[rev-vdW-DF2] Si3H8 adsorbate on Si-terminated TaSi2(10-12) bearing 15.7 F atoms nm⁻², 1.53 nm² cell (remark: the surface itself rearranges; the layer rearranges into a lower form than its reference; an adsorbed state may be short-lived; it may split as it lands; the layer has a lower arrangement that the search missed; the search may have missed a lower arrangement of the layer; may include a further rebuilding of the surface): longest Si–H bond in the adsorbed species = 1.55 angstrom, Si–Si bond length in the adsorbate = 2.35 angstrom
[rev-vdW-DF2] adsorbed SiH3N(CH3)2 on dmap-precovered (1.9 nm⁻²) Ni/Si-terminated NiSi(111), 1.54 nm² cell, dmap: 1-dimethylamino-2-propoxide (remark: an adsorbed state may be short-lived; the layer has a lower arrangement that the search missed): longest Si–H bond in the adsorbed species = 1.69 angstrom